compound  system  theory  remark  standard free energy change ΔG° at 25 °C [kJ mol⁻¹]
the aqueous conversion of [Co(C6H4O2)(OH)(H2O)]⁻ (distorted tetrahedral, quartet, ligand bound by 2 phenolic O) to [Co(C6H4O2)(OH)(H2O)2]⁻ (trigonal bipyramidal, quartet, ligand bound by 2 phenolic O)  balanced by liquid water; ligand, in any protonation state: catecholate  PBE0-D3(BJ)/SMD//B3LYP-D4 with no outer waters  not checked against measurements  23.7
formation of trigonal-bipyramidal [SnCl(OH)4]⁻(aq) from octahedral [SnCl(OH)4(H2O)]⁻(aq) (both singlets)  H₂O(l) used to balance the equation  r2SCAN-D4/SMD//B3LYP-D4 with no outer waters  not checked against measurements  -4.2
aqueous conversion of [Fe(OH)2(H2O)3] (distorted trigonal bipyramidal, quintet) to [Fe(OH)2(H2O)2] (tetrahedral, quintet)  H₂O(l) used to balance the equation  PBE0-D3(BJ)/SMD//B3LYP-D4 with no outer waters  not checked against measurements  -7.1
aqueous conversion of [Si(C2H3O2)(OH)3] (tetrahedral, singlet, ligand bound by 1 carboxyl O) to [Si(C2H3O2)(OH)3(H2O)] (trigonal bipyramidal, singlet, ligand bound by 1 carboxyl O)  balanced by liquid water; ligand, in any protonation state: acetate  PBE0-D3(BJ)/SMD//B3LYP-D4 with no outer waters  not checked against measurements  37.3
the aqueous conversion of [Ru(C2H8N2)(H2O)4]³⁺ (octahedral, doublet, ligand bound by 2 amine N) to [Ru(C2H9N2)(OH)(H2O)4]³⁺ (octahedral, doublet, ligand bound by 1 amine N, protonated at amine N)  balanced by liquid water; ligand, in any protonation state: ethylenediamine  LC-ωPBE-D3(BJ)/SMD//B3LYP-D4 with no outer waters  not checked against measurements  36.5
aqueous conversion of [Zr(OH)2(H2O)6]²⁺ (dodecahedral, singlet) to [Zr(OH)2(H2O)5]²⁺ (pentagonal bipyramidal, singlet)  H₂O(l) used to balance the equation  ωB97M-V/SMD//B3LYP-D4 with no outer waters  not checked against measurements  -6.2
aqueous conversion of [Fe(NH3)5(H2O)]³⁺ (octahedral, doublet) to [Fe(NH3)5(H2O)]³⁺ (octahedral, sextet)  -  PBE0-D3(BJ)/SMD//B3LYP-D4 with no outer waters  not checked against measurements  -35.4
aqueous conversion of [RuO2(OH)(H2O)2]⁺ (trigonal bipyramidal, singlet) to [RuO2(OH)(H2O)2]⁺ (trigonal bipyramidal, triplet)  -  LC-ωPBE-D3(BJ)/SMD//B3LYP-D4 with no outer waters  not checked against measurements; a closed shell was kept, though an open one is lower  -14.8
aqueous conversion of [Al(C6H5O2)(H2O)4]²⁺ (octahedral, singlet, ligand bound by 1 phenolic O and 1 phenolic OH, protonated at coordinated phenolic O) to [Al(C6H5O2)(H2O)5]²⁺ (octahedral, singlet, ligand bound by 1 phenolic O, protonated at phenolic O)  balanced by liquid water; ligand, in any protonation state: catecholate  LC-ωPBE-D3(BJ)/SMD//B3LYP-D4 with no outer waters  not checked against measurements  13.1
aqueous conversion of [As(C4H3O6)(OH)3]⁻ (octahedral, singlet, ligand bound by 2 alcohol O and 1 carboxyl O, protonated at carboxyl O) to [As(C4H4O6)(OH)4]⁻ (octahedral, singlet, ligand bound by 2 alcohol O, protonated at carboxyl O ×2)  balanced by liquid water; ligand, in any protonation state: L-tartrate  ωB97M-V/SMD//B3LYP-D4 with 12 explicit outer waters and a learned potential's vibrations  not checked against measurements; unsure by about 10 kJ/mol  12.0
aqueous conversion of [Fe(C2H5O7P2)(OH)(H2O)3]⁻ (octahedral, sextet, ligand bound by 2 phosphoryl O, protonated at alcohol O and phosphoryl O) to [Fe(C2H6O7P2)(OH)2(H2O)2]⁻ (octahedral, sextet, ligand bound by 2 phosphoryl O, protonated at alcohol O and phosphoryl O ×2)  balanced by liquid water; ligand, in any protonation state: 1-hydroxyethane-1,1-diphosphonate  ωB97M-V/SMD//B3LYP-D4 with no outer waters  not checked against measurements  22.4
the aqueous conversion of [Hf(CH4N2O)(OH)4(H2O)] (octahedral, singlet, ligand bound by 1 carbonyl O) to [Hf(CH4N2O)(OH)4(H2O)2] (pentagonal bipyramidal, singlet, ligand bound by 1 carbonyl O)  balanced by liquid water; ligand, in any protonation state: urea  r2SCAN-D4/SMD//B3LYP-D4 with no outer waters  not checked against measurements  33.1
aqueous conversion of [AlF2(OH)(H2O)3] (octahedral, singlet) to [AlF2(OH)(H2O)] (tetrahedral, singlet)  H₂O(l) used to balance the equation  LC-ωPBE-D3(BJ)/SMD//B3LYP-D4 with no outer waters  not checked against measurements  -13.3
aqueous conversion of [Sn(HO2)(OH)3(H2O)2] (octahedral, singlet, ligand bound by 1 O, protonated at O) to [Sn(HO2)(OH)3(H2O)] (trigonal bipyramidal, singlet, ligand bound by 1 O, protonated at O)  balanced by liquid water; ligand, in any protonation state: peroxide  r2SCAN-D4/SMD//B3LYP-D4 with no outer waters  not checked against measurements  14.8
aqueous conversion of [Zn(HO2)(OH)(H2O)3] (distorted trigonal bipyramidal, singlet, ligand bound by 1 O, protonated at O) to [Zn(HO2)(OH)(H2O)2] (tetrahedral, singlet, ligand bound by 1 O, protonated at O)  balanced by liquid water; ligand, in any protonation state: peroxide  r2SCAN-D4/SMD//B3LYP-D4 with no outer waters  not checked against measurements  -1.5
aqueous conversion of [Sr(C5H7O2)(H2O)6]⁺ (dodecahedral, singlet, ligand bound by 2 carbonyl O) to [Sr(C5H7O2)(H2O)5]⁺ (pentagonal bipyramidal, singlet, ligand bound by 2 carbonyl O)  balanced by liquid water; ligand, in any protonation state: acetylacetonate  PBE0-D3(BJ)/SMD//B3LYP-D4 with no outer waters  not checked against measurements  3.1
aqueous conversion of [Ni(C2H6O7P2)(H2O)4] (octahedral, triplet, ligand bound by 2 phosphoryl O, protonated at alcohol O and phosphoryl O ×2) to [Ni(C2H6O7P2)(H2O)3] (octahedral, triplet, ligand bound by 1 alcohol OH and 2 phosphoryl O, protonated at coordinated alcohol O and phosphoryl O ×2)  balanced by liquid water; ligand, in any protonation state: 1-hydroxyethane-1,1-diphosphonate  ωB97M-V/SMD//B3LYP-D4 with no outer waters  not checked against measurements  9.4
aqueous conversion of [MnCl3(H2O)2]⁻ (trigonal bipyramidal, sextet) to [MnCl3(H2O)3]⁻ (octahedral, sextet)  H₂O(l) used to balance the equation  LC-ωPBE-D3(BJ)/SMD//B3LYP-D4 with no outer waters  not checked against measurements  19.3
the aqueous conversion of [Cr(HPO4)(H2O)5]⁺ (octahedral, quartet, ligand bound by 1 phosphoryl O, protonated at phosphoryl O) to [Cr(HPO4)(H2O)4]⁺ (octahedral, quartet, ligand bound by 2 phosphoryl O, protonated at phosphoryl O)  balanced by liquid water; ligand, in any protonation state: phosphate  PBE0-D3(BJ)/SMD//B3LYP-D4 with no outer waters  not checked against measurements  9.6
the aqueous conversion of [Ce(HO2)2(H2O)5]⁺ (distorted tricapped trigonal prismatic, doublet, ligand bound by 2 O and 2 OH, protonated at coordinated O ×2) to [Ce(HO2)2(H2O)4]⁺ (square antiprismatic, doublet, ligand bound by 2 O and 2 OH, protonated at coordinated O ×2)  balanced by liquid water; ligand, in any protonation state: peroxide  ωB97M-V/SMD//B3LYP-D4 with no outer waters  not checked against measurements  -7.8
aqueous conversion of [BiCl4(H2O)2]⁻ (octahedral, singlet) to [BiCl4]⁻ (seesaw, singlet)  H₂O(l) used to balance the equation  ωB97M-V/SMD//B3LYP-D4 with no outer waters  not checked against measurements  -8.4
aqueous conversion of [Ta(C6H6O7)(OH)3(H2O)] (distorted octahedral, singlet, ligand bound by 1 alcohol O and 1 carboxyl O, protonated at carboxyl O ×2) to [Ta(C6H6O7)(OH)3] (octahedral, singlet, ligand bound by 1 alcohol O and 2 carboxyl O, protonated at carboxyl O ×2)  balanced by liquid water; ligand, in any protonation state: citrate  ωB97M-V/SMD//B3LYP-D4 with no outer waters  not checked against measurements  -2.1
aqueous conversion of [Co(C10H12N2O8)(H2O)]²⁻ (capped trigonal prismatic, quartet, ligand bound by 2 amine N and 4 carboxyl O) to [Co(C10H12N2O8)(H2O)]²⁻ (octahedral, quartet, ligand bound by 2 amine N and 3 carboxyl O)  ligand, in any protonation state: ethylenediaminetetraacetate  r2SCAN-D4/SMD//B3LYP-D4 with no outer waters  not checked against measurements  -1.4
aqueous conversion of [Fe(NO3)3(H2O)2] (pentagonal bipyramidal, sextet, ligand bound by 5 O) to [Fe(NO3)3(H2O)2] (dodecahedral, sextet, ligand bound by 6 O)  ligand, in any protonation state: nitrate  PBE0-D3(BJ)/SMD//B3LYP-D4 with no outer waters  not checked against measurements  6.4